Calculated properties

1. Y2Au4GaAl3 (P-4m2): r2SCAN number of 4p electrons per gallium atom in filled states 2.5, occupied Ga 4p band center relative to the Fermi level -3.52 eV, number of 3p electrons per aluminum atom in filled states 2.4, occupied Al 3p band center relative to the Fermi level -3.39 eV
2. Ti8Ir7Al15 (Imm2): r2SCAN number of 3d electrons per titanium atom in filled states 3.0, occupied Ti 3d band center relative to the Fermi level -1.78 eV, number of 5d electrons per iridium atom in filled states 8.1, occupied Ir 5d band center relative to the Fermi level -3.49 eV, number of 3p electrons per aluminum atom in filled states 2.3, occupied Al 3p band center relative to the Fermi level -3.68 eV
3. LaY<sub>2</sub>Ni<sub>3</sub>In<sub>3</sub> (Amm2): r2SCAN number of 5d electrons per lanthanum atom in filled states 2.5, occupied La 5d band center relative to the Fermi level -2.14 eV, number of 4f electrons per lanthanum atom in filled states 0.2, occupied La 4f band center relative to the Fermi level -1.28 eV, number of 4d electrons per yttrium atom in filled states 2.1, occupied Y 4d band center relative to the Fermi level -2.07 eV
4. Sc<sub>6</sub>Cu<sub>5</sub>Ga (Cmmm): r2SCAN number of 4p electrons per gallium atom in filled states 3.0, occupied Ga 4p band center relative to the Fermi level -2.26 eV
5. Y<sub>3</sub>Sb<sub>2</sub>As (I4/mmm): r²SCAN+rVV10 number of 4d electrons per yttrium atom in filled states 2.0, number of 5s electrons per antimony atom in filled states 1.5, occupied Sb 5s band center relative to the Fermi level -9.11 eV, number of 5p electrons per antimony atom in filled states 3.9, occupied Sb 5p band center relative to the Fermi level -2.23 eV, number of 4s electrons per arsenic atom in filled states 1.6
6. K3UCl6 (P2_1/c): r²SCAN+U number of 3p electrons per potassium atom in filled states 6.0, DOS-weighted average of E − E<sub>VBM</sub> over occupied K 3p states -14.33 eV, number of 6d electrons per uranium atom in filled states 1.7, number of 5f electrons per uranium atom in filled states 3.2, DOS-weighted average of E − E<sub>VBM</sub> over occupied U 5f states -0.08 eV, number of 3p electrons per chlorine atom in filled states 5.6
7. Pu(SO<sub>4</sub>)(TeO<sub>3</sub>) (P2<sub>1</sub>/c): r²SCAN+rVV10 number of 6d electrons per plutonium atom in filled states 1.4, DOS-weighted average of E − E<sub>VBM</sub> over occupied Pu 6d states -4.13 eV, number of 5f electrons per plutonium atom in filled states 4.7, DOS-weighted average of E − E<sub>VBM</sub> over occupied Pu 5f states -1.01 eV, number of 5s electrons per tellurium atom in filled states 1.3, DOS-weighted average of E − E<sub>VBM</sub> over occupied Te 5s states -8.05 eV
8. HfTiCSe (P-6m2): r2SCAN number of 5d electrons per hafnium atom in filled states 3.0, number of 3d electrons per titanium atom in filled states 2.8, occupied Ti 3d band center relative to the Fermi level -2.90 eV, number of 2p electrons per carbon atom in filled states 3.4, occupied C 2p band center relative to the Fermi level -3.75 eV, number of 4p electrons per selenium atom in filled states 4.6
9. ZrMn<sub>3</sub>B<sub>2</sub> (P6/mmm): r2SCAN number of 4d electrons per zirconium atom in filled states 3.0, occupied Zr 4d band center relative to the Fermi level -2.38 eV, number of 3d electrons per manganese atom in filled states 5.8, occupied Mn 3d band center relative to the Fermi level -2.36 eV, number of 2p electrons per boron atom in filled states 2.7, occupied B 2p band center relative to the Fermi level -3.55 eV
10. Sc<sub>4</sub>GaTe<sub>3</sub> (P2/c): r2SCAN number of 5s electrons per tellurium atom in filled states 1.7, occupied Te 5s band center relative to the Fermi level -12.49 eV, number of 5p electrons per tellurium atom in filled states 4.7, occupied Te 5p band center relative to the Fermi level -4.11 eV
11. La<sub>2</sub>Pd<sub>2</sub>GeBi (P-6m2): r2SCAN number of 4s electrons per germanium atom in filled states 1.4, occupied Ge 4s band center relative to the Fermi level -8.12 eV, number of 4p electrons per germanium atom in filled states 3.0, occupied Ge 4p band center relative to the Fermi level -1.73 eV, number of 6s electrons per bismuth atom in filled states 1.6, occupied Bi 6s band center relative to the Fermi level -11.05 eV
12. Mg<sub>2</sub>MnPuO<sub>6</sub> (R3): r²SCAN+U number of 2p electrons per oxygen atom in filled states 5.0, DOS-weighted average of E − E<sub>VBM</sub> over occupied O 2p states -2.96 eV
13. CaMgCu (P-62m): r2SCAN number of 3d electrons per copper atom in filled states 9.9, occupied Cu 3d band center relative to the Fermi level -2.98 eV
14. SrPt2Si2 (P4/nmm): r2SCAN number of 5d electrons per platinum atom in filled states 9.0, occupied Pt 5d band center relative to the Fermi level -4.14 eV, number of 3p electrons per silicon atom in filled states 3.0, occupied Si 3p band center relative to the Fermi level -3.80 eV
15. V<sub>2</sub>Fe<sub>3</sub>Ge (P6<sub>3</sub>/mmc): r2SCAN number of 3d electrons per vanadium atom in filled states 3.9, occupied V 3d band center relative to the Fermi level -1.75 eV, number of 3d electrons per iron atom in filled states 6.8, occupied Fe 3d band center relative to the Fermi level -2.80 eV, number of 4s electrons per germanium atom in filled states 1.4, occupied Ge 4s band center relative to the Fermi level -9.97 eV
16. Pd<sub>2</sub>GaTe (P2<sub>1</sub>/c): r2SCAN number of 4d electrons per palladium atom in filled states 9.2, occupied Pd 4d band center relative to the Fermi level -3.41 eV, number of 4s electrons per gallium atom in filled states 1.2, occupied Ga 4s band center relative to the Fermi level -6.73 eV, number of 4p electrons per gallium atom in filled states 2.0, occupied Ga 4p band center relative to the Fermi level -3.79 eV
17. Fe<sub>3</sub>Cr<sub>2</sub>P<sub>6</sub>TeO<sub>24</sub> (R3): r²SCAN+U number of 5s electrons per tellurium atom in filled states 1.7, DOS-weighted average of E − E<sub>VBM</sub> over occupied Te 5s states -10.43 eV, number of 5p electrons per tellurium atom in filled states 1.8, DOS-weighted average of E − E<sub>VBM</sub> over occupied Te 5p states -7.44 eV, number of 2p electrons per oxygen atom in filled states 5.0, DOS-weighted average of E − E<sub>VBM</sub> over occupied O 2p states -4.98 eV
18. Ni<sub>2</sub>MnFe<sub>3</sub>(PO<sub>4</sub>)<sub>6</sub> (R3): r²SCAN+U number of 3d electrons per nickel atom in filled states 8.1, occupied Ni 3d band center relative to the Fermi level -2.88 eV, number of 3d electrons per manganese atom in filled states 4.8, occupied Mn 3d band center relative to the Fermi level -4.49 eV, number of 3d electrons per iron atom in filled states 5.6, occupied Fe 3d band center relative to the Fermi level -5.76 eV
19. Sc<sub>6</sub>Bi<sub>3</sub>Sb<sub>2</sub>Te (C2/m): r²SCAN+rVV10 number of 3d electrons per scandium atom in filled states 1.8, occupied Sc 3d band center relative to the Fermi level -2.53 eV, number of 6s electrons per bismuth atom in filled states 1.7, occupied Bi 6s band center relative to the Fermi level -11.33 eV, number of 6p electrons per bismuth atom in filled states 4.0, occupied Bi 6p band center relative to the Fermi level -2.76 eV
20. Ir<sub>2</sub>MoIn (P4/mmm): r2SCAN number of 5p electrons per indium atom in filled states 2.2, occupied In 5p band center relative to the Fermi level -4.78 eV
21. CoNiPd<sub>4</sub> (Cmmm): r2SCAN number of 3d electrons per cobalt atom in filled states 7.6, occupied Co 3d band center relative to the Fermi level -2.68 eV, number of 3d electrons per nickel atom in filled states 8.7, occupied Ni 3d band center relative to the Fermi level -2.09 eV, number of 4d electrons per palladium atom in filled states 9.3, occupied Pd 4d band center relative to the Fermi level -2.87 eV
22. Mo<sub>2</sub>AlC (R3m): r2SCAN number of 4d electrons per molybdenum atom in filled states 5.2, occupied Mo 4d band center relative to the Fermi level -3.52 eV, number of 3p electrons per aluminum atom in filled states 2.1, occupied Al 3p band center relative to the Fermi level -3.82 eV, number of 2p electrons per carbon atom in filled states 3.0, occupied C 2p band center relative to the Fermi level -5.79 eV
23. cubic Laves phase YPt<sub>2</sub>: r2SCAN number of 4d electrons per yttrium atom in filled states 2.1, occupied Y 4d band center relative to the Fermi level -3.14 eV, number of 5d electrons per platinum atom in filled states 8.9, occupied Pt 5d band center relative to the Fermi level -3.68 eV
24. Pu<sub>3</sub>Cl<sub>3</sub>F<sub>5</sub> (P-62m): r²SCAN+U number of 6d electrons per plutonium atom in filled states 0.9, occupied Pu 6d band center relative to the Fermi level -6.93 eV, number of 5f electrons per plutonium atom in filled states 5.5, occupied Pu 5f band center relative to the Fermi level -1.77 eV, number of 3p electrons per chlorine atom in filled states 5.4, occupied Cl 3p band center relative to the Fermi level -4.93 eV